DFT results

Crystal & Space group & Case & Theory & Remark & Result \\
\hline
Ca2Pt2In & C2/c & (100) surface, 14.5 Å film & r2SCAN+SOC & - & calculated bandgap 0.00 eV \\
Ta2NbW6Al3 & Immm & - & DFT-PBEsol & - & density ρ 14.34 g cm⁻³; mean nearest-neighbour (NN) spacing 2.731 Å; unit-cell parameter a 4.481 Å; lattice parameter b 6.305 Å; c 13.43 Å; mean separation ⟨d⟩ between tantalum and its 8 closest neighbors 2.745 Å \\
LaCoC$_2$ & Cc & (010) face, thickness t = 13.5 Å & r2SCAN+rVV10 & - & IP 2.94 eV \\
Al4NP2As & Pmm2 & - & DFT (r2SCAN) & - & unit-cell parameter a 3.725 Å; lattice parameter b 3.728 Å; c 10.29 Å; density ρ 3.008 g cm⁻³; mean nearest-neighbour (NN) spacing 2.230 Å; mean separation ⟨d⟩ between arsenic and its 4 closest neighbors 2.391 Å \\
Ba2Zr6O13 & C2/m & neutral O vacancy (site 1 of 7), 42-atom cell, from the pure elements & DFT (r2SCAN) & - & formation energy 6.21 eV \\
Ti$_5$NbMo$_4$Co$_2$ & I4/mmm & - & DFT-PBEsol & - & volume 14.6 Å^3/atom \\
ordered Sn$_{0.5}$Ge$_{3.5}$C & I$\bar{4}$m2 & - & DFT (r2SCAN) & without LO-TO splitting & ω$_{max}$(Γ) 513 cm^-1 \\
YAu$_2$ & I4/mmm & (001) face, thickness t = 13.4 Å & HSEsol & - & work function φ 4.74 eV \\
Co2FeSi & Fm-3m & Pb substituting for Si, 1 in 8 & DFT-PBEsol & - & substitutional energy 3.61 eV \\
Ba$_2$Pd$_4$AuSn$_3$ & P$\bar{4}$m2 & neutral Au vacancy (VAu), calculated in a cell of 40 atoms & r2SCAN+SOC & - & DOS within ~0.4 eV of E$_F$ 0.526 states/eV per atom \\
Sr$_2$CN$_2$F$_2$ & P$\bar{3}$m1 & (11$\bar{2}$0) face, thickness t = 4.0 Å & r2SCAN+D4 & - & IP 4.70 eV \\
YAlNb$_2$O$_8$ & C2 & - & hybrid DFT (HSE06) & - & calculated bandgap 4.18 eV \\